DFT results

With PBEsol, we obtain for ordered Sr₂OI₁.₅Br₀.₅ in Cm, #8 a Hill-averaged shear modulus GH of 9.57 GPa, a Young's modulus E in the Hill approximation of 25.90 GPa, a highest Γ-point phonon frequency of the simulation cell of 453.4 cm^-1, a mixing energy relative to Sr₂OI₂ and Sr₂OBr₂ in the Ibam structure of 6.964 meV/atom, a polycrystalline Poisson's ratio ν (Hill average) of 0.354 and an aggregate compressional wave velocity VP of 2.994 km/s.
With MACE-MPA-0 (machine-learned potential), we obtain for CdB2ZrS3O3 in P1 a Hill-averaged shear modulus GH of 18.30 GPa, a Young's modulus E in the Hill approximation of 46.58 GPa, a polycrystalline Poisson's ratio ν (Hill average) of 0.273, an aggregate compressional wave velocity VP of 4.086 km/s, a polycrystalline shear wave velocity of 2.283 km/s and a Debye temperature from elastic wave velocities of 291.6 K.
Calculations on Sr₂SiO₄ in P2₁/m, #11 with rigid-ion Morse (force field) yield a Hill-averaged shear modulus GH of 17.35 GPa, a Young's modulus E in the Hill approximation of 46.52 GPa, a polycrystalline Poisson's ratio ν (Hill average) of 0.340, an aggregate compressional wave velocity VP of 4.213 km/s, a polycrystalline shear wave velocity of 2.072 km/s and a Debye temperature from elastic wave velocities of 276.7 K.
With PBEsol, we obtain for Cs₆OTe₂ in P3̄m1, #164 a Hill-averaged shear modulus GH of 7.46 GPa, a Young's modulus E in the Hill approximation of 19.06 GPa, a C11 of 28.20 GPa, a C12 of 8.51 GPa and a C13 of 8.31 GPa.
With PET-OMAD-S (machine-learned potential), we obtain for NbRhPb in F4̄3m, #216 a Hill-averaged shear modulus GH of 44.65 GPa, a Young's modulus E in the Hill approximation of 121.3 GPa, a C11 of 205.9 GPa, a C12 of 112.1 GPa, a C44 of 43.19 GPa and a polycrystalline Poisson's ratio ν (Hill average) of 0.359.
Calculations on Cs2CdZrO4 in I-4 with LDA yield a Hill-averaged shear modulus GH of 13.25 GPa, a Young's modulus E in the Hill approximation of 36.42 GPa, a C11 of 98.22 GPa, a C12 of 38.66 GPa and a C13 of 44.03 GPa.
Calculations on Rb₂NaIrCl₆ in I4/m, #87 with PET-MAD-S 1.6 (machine-learned potential) yield a Hill-averaged shear modulus GH of 16.11 GPa, a Young's modulus E in the Hill approximation of 40.37 GPa, a C11 of 48.21 GPa, a C12 of 20.83 GPa, a C13 of 13.31 GPa and a C33 of 54.27 GPa.
With PBEsol, we obtain for ZnMoN₂ in P6₃/mmc, #194 a Hill-averaged shear modulus GH of 114.3 GPa, a Young's modulus E in the Hill approximation of 301.4 GPa, a C11 of 532.6 GPa, a C12 of 202.3 GPa and a C13 of 138.8 GPa.
With PET-OMat-S (machine-learned potential), we obtain for V5Si in Cmmm a Hill-averaged shear modulus GH of 61.11 GPa, a Young's modulus E in the Hill approximation of 165.0 GPa, a polycrystalline Poisson's ratio ν (Hill average) of 0.350, an aggregate compressional wave velocity VP of 6.685 km/s, a polycrystalline shear wave velocity of 3.209 km/s and a Debye temperature from elastic wave velocities of 454.6 K.
Calculations on Sc₆In₂O in Fm3̄m, #225 with MACE-MPA-0 (machine-learned potential) yield a Hill-averaged shear modulus GH of 46.79 GPa, a Young's modulus E in the Hill approximation of 115.5 GPa, a C11 of 114.0 GPa, a C12 of 51.82 GPa, a C44 of 61.52 GPa and a polycrystalline Poisson's ratio ν (Hill average) of 0.235.
With LDA, we obtain for Rb₂NaP in P6₃/mmc, #194 a Hill-averaged shear modulus GH of 11.18 GPa, a Young's modulus E in the Hill approximation of 28.05 GPa, a C11 of 37.58 GPa, a C12 of 13.58 GPa and a C13 of 11.33 GPa.
Calculations on Be2HgZnS4 in P3m1 with PET-OMat-S+D3(BJ) (machine-learned potential) yield a Hill-averaged shear modulus GH of 32.83 GPa, a Young's modulus E in the Hill approximation of 86.23 GPa, a C11 of 114.1 GPa, a C12 of 50.23 GPa, a C13 of 46.98 GPa and a C33 of 190.8 GPa.
Calculations on Sn₃MgSe₂Te₂ in R3m, #160 with PET-OMat-S (machine-learned potential) yield a Hill-averaged shear modulus GH of 13.63 GPa, a Young's modulus E in the Hill approximation of 35.83 GPa, a C11 of 55.27 GPa, a C12 of 25.89 GPa, a C13 of 24.30 GPa and a C33 of 37.21 GPa.
With MACE-MPA-0 (machine-learned potential), we obtain for MgSc₂In in Pmmm, #47 a Hill-averaged shear modulus GH of 24.58 GPa, a Young's modulus E in the Hill approximation of 63.88 GPa, a polycrystalline Poisson's ratio ν (Hill average) of 0.299, an aggregate compressional wave velocity VP of 4.553 km/s, a polycrystalline shear wave velocity of 2.436 km/s and a Debye temperature from elastic wave velocities of 285.0 K.
Calculations on LiHfPdIn in F4̄3m, #216 with SevenNet-l3i5 (machine-learned potential) yield a Hill-averaged shear modulus GH of 28.31 GPa, a Young's modulus E in the Hill approximation of 77.65 GPa, a C11 of 120.0 GPa, a C12 of 91.06 GPa, a C44 of 44.27 GPa and a polycrystalline Poisson's ratio ν (Hill average) of 0.371.
Calculations on Ga₃P₃Te₄Se₂ in P1̄, #2 with PET-OMAD-S (machine-learned potential) yield a Hill-averaged shear modulus GH of 26.21 GPa, a Young's modulus E in the Hill approximation of 68.05 GPa, a polycrystalline Poisson's ratio ν (Hill average) of 0.298, an aggregate compressional wave velocity VP of 3.888 km/s, a polycrystalline shear wave velocity of 2.085 km/s and a Debye temperature from elastic wave velocities of 246.4 K.